PdNi4AlP in #123; GGA-PBEsol; density of states within about 0.4 eV of the Fermi level: 0.298 states/eV per atom